First-principles data

[MACE-MPA-0 (machine-learned potential)] Fe3Co2 (I4/mmm) (remark: without LO-TO splitting): highest phonon wavenumber at q = 0 (without LO–TO splitting) = 256 cm-1
[DFT-PBEsol] Mg3RhAg2 (P-3m1) (remark: without LO-TO splitting): highest phonon wavenumber at q = 0 (without LO–TO splitting) = 285 cm-1
[PET-OMat-S (machine-learned potential)] AuInBi (P63mc) (remark: without LO-TO splitting): highest phonon wavenumber at q = 0 (without LO–TO splitting) = 116 cm-1
[DFT-PBEsol] CoNi3Cu2 (P4mm) (remark: without LO-TO splitting): highest phonon wavenumber at q = 0 (without LO–TO splitting) = 298 cm-1
[DFT-PBEsol] Al3B2P4As (Cm) (remark: without LO-TO splitting): highest phonon wavenumber at q = 0 (without LO–TO splitting) = 700 cm-1
[MACE-MPA-0 (machine-learned potential)] YNiP2 (I-4m2) (remark: without LO-TO splitting): highest phonon wavenumber at q = 0 (without LO–TO splitting) = 375 cm-1
[DFT-PBEsol] KRuTeO6 (P312) (remark: not the ground state; without LO-TO splitting): highest phonon wavenumber at q = 0 (without LO–TO splitting) = 647 cm-1
[EAM (force field)] CoPdNi (C2/m) (remark: without LO-TO splitting): highest phonon wavenumber at q = 0 (without LO–TO splitting) = 272 cm-1